First-principles data

r²SCAN+rVV10 with HSE06 band edges gives hexagonal GaN(10-10)/monoclinic InTaO4(010) a valence band step from InTaO4 to GaN of 2.08 eV and a conduction band step from InTaO4 to GaN of -0.0805 eV.

r²SCAN+rVV10 with HSE06 band edges gives P-3m1 MgI2(0001) on R-3m RbHoSe2(0001) (remark: 4f levels left out) a valence band step from RbHoSe2 to MgI2 of -4.04 eV and a conduction band step from RbHoSe2 to MgI2 of -2.46 eV.

r²SCAN+rVV10 gives phosphorene monolayer/Pt(111) (remark: the sheet didn't stay whole) an unrelaxed work of adhesion of 3.18 J/m2, an interfacial spacing of 2.04 Å, a contact work function of 5.85 eV and a vacuum level (VL) shift due to the added sheet of -1.35 eV.

r²SCAN+rVV10 with HSE06 band edges gives Pd(111) on TiO2(110) (brookite structure) a barrier height Φ_Bn of 0.806 eV. As measured, Pd on TiO2 has a Schottky barrier for electrons of 0.67 eV (initial value in air, before hydrogen exposure).

r²SCAN+rVV10 gives orthorhombic Sr2Ge(001) with a cubic AlAs(100) overlayer a work of separation per unit area of 1.27 J/m2, a minimum distance across the interface d_min of 2.45 Å and an interfacial dipole of 2.79 eV.

r²SCAN+rVV10 with HSE06 band edges gives Cmcm YGe3(010) on Fm-3m NaCl(100), fit 2 (remark: this method failed a lab check: a barrier's change between two metals on one substrate) a barrier height Φ_Bn of 0.509 eV and a barrier height Φ_Bp of 6.18 eV.

r²SCAN+rVV10 gives the Nb2O5(100)–Ir(111) interface (remark: this method failed a lab check: a work of adhesion's change between two substrates) an interface separation energy of 1.12 J/m2, a W_ad (capped at 2γ_metal) of 1.12 J/m2 and a Young–Dupré contact angle of 128 degrees.

DFT (r2SCAN) gives orthorhombic NdPtAl2 (Cmcm) a −ΔE for reaction with Mg(s) of 0.02 eV per Mg atom and a first-step mass gain due to Mg uptake of 37.7 %.

r²SCAN+rVV10 with HSE06 band edges gives cubic Bi4Si3O12(100)/cubic PbTe(100) a valence band step from PbTe to Bi4Si3O12 of -3.21 eV and a conduction band step from PbTe to Bi4Si3O12 of 1.24 eV.

r²SCAN+rVV10 with HSE06 band edges predicts that orthorhombic CaTiO3(001)/orthorhombic RuSb2(110) has a valence band step from RuSb2 to CaTiO3 of -3.16 eV and a conduction band step from RuSb2 to CaTiO3 of 0.249 eV.

r²SCAN+rVV10 with HSE06 band edges predicts that R-3m YOF(0001) on I4/mmm Sr2TiO4(001) has a valence band step from Sr2TiO4 to YOF of -2.38 eV and a conduction band step from Sr2TiO4 to YOF of 0.746 eV.

DFT (r2SCAN) gives Ta on GaP(001) an energy per unit interface area of -0.668 J/m2.